DFT results

Calculations on Pd<sub>8</sub>Pt<sub>3</sub>Mg<sub>2</sub>(010) surface [P-1] (17.7 Å slab) with r2SCAN+SOC yield a work function of 4.42 eV.
With r2SCAN+rVV10, we obtain for the (010) surface of Mn2Co3Al [Cmmm] (11.9 Å film) a work function of 4.79 eV.
Calculations on Ga<sub>2</sub>Ni<sub>2</sub>Sr(010) surface [Fddd] (7.8 Å slab) with optPBE-vdW yield a work function of 3.67 eV.
With r2SCAN+SOC, we obtain for GaCuPdIr(110) surface [F-43m] (8.4 Å slab) a work function of 4.97 eV.
Calculations on the (11-20) surface of SrCaZn2Sn2 [P3m1] (9.3 Å film) with vdW-DF2 (remark: doubtful) yield a work function of 3.08 eV.
Calculations on AlNi<sub>7</sub>(100) surface [I4/mmm] (5.2 Å slab) with DFT-PBEsol yield a work function of 4.96 eV.
Calculations on the (11-20) surface of Y2PtTe [R3m] (10.3 Å film) with DFT-r2SCAN yield a work function of 3.36 eV.
Calculations on the (001) surface of TaNb4Se2S2 [C2/m] (20.8 Å film) with DFT-r2SCAN yield a work function of 4.16 eV.
With DFT-r2SCAN, we obtain for a neutral vacancy on the Ge sublattice in a sheet of GeSb<sub>2</sub>Te<sub>4</sub> (GST124) (periodic cell with 28 atoms) (remark: doubtful) a work function of 5.40 eV.
Calculations on GaFe<sub>4</sub>Ti<sub>5</sub>(101) surface [P4/mmm] (11.5 Å slab) with r2SCAN+rVV10 yield a work function of 3.90 eV.
With HSE12s+SOC, we obtain for a (010)-cut slab of Mo<sub>3</sub>Ti (~9 Å thick ({110} of the parent cubic lattice), outermost Ti replaced by Al) a work function of 4.65 eV.
Calculations on WTa(110) surface [Fd-3m] (6.8 Å slab) with DFT-PBEsol yield a work function of 4.83 eV.
With WC, we obtain for LaCa<sub>4</sub>Sr<sub>2</sub>(11-20) surface [P3m1] (3.9 Å slab) (remark: doubtful) a work function of 1.37 eV.
With HISS, we obtain for the (100) surface of ScTi2PtN [I4/mcm] (8.5 Å film) a work function of 3.05 eV.
Calculations on a (010)-cut slab of RhMo<sub>2</sub>Ta<sub>3</sub> (~13 Å thick ({110} of the parent cubic lattice), outermost Mo replaced by Mn) with DFT-PBEsol yield a work function of 4.50 eV.
With DFT-HSE06, we obtain for the (100) surface of Au2Ag3Zn6 [C2/m] (12.5 Å film) (remark: doubtful: the k-mesh, or the interpolation on it, may be too coarse) a work function of 4.37 eV.
Calculations on Te substituting for Cl in a sheet of CaZnAsCl (1 in 8) with HSEsol (remark: doubtful) yield a work function of 5.27 eV.
With r2SCAN+SOC, we obtain for Nb<sub>3</sub>Ti(110) surface [Fm-3m] (4.6 Å slab) a work function of 4.45 eV.
With r2SCAN+SOC, we obtain for AlAuTi(110) surface [F-43m] (10.7 Å slab) a work function of 4.18 eV.
With HISS, we obtain for a (10-10)-cut slab of Hf<sub>6</sub>Sb<sub>2</sub>As (roughly 13 angstroms thick, using the ordered phase's crystallographic axes, outermost hafnium atoms replaced by zirconium) a work function of 3.98 eV.
Calculations on the (010) surface of Y6In5Ga [Cmmm] (15.6 Å film) with DFT-HSE06 yield a work function of 3.82 eV.
Calculations on LaCa<sub>5</sub>N<sub>4</sub>(100) surface [C2/m] (22.7 Å slab) with HSEsol yield a work function of 3.11 eV.
Calculations on CoTi<sub>3</sub>(100) surface [Imm2] (5.7 Å slab) with DFT-r2SCAN yield a work function of 3.58 eV.
With DFT-HSE06, we obtain for a (101)-cut slab of Al<sub>3</sub>Nb<sub>5</sub> (ca. 11 Å thick, outermost niobium exchanged for tantalum) a work function of 4.38 eV.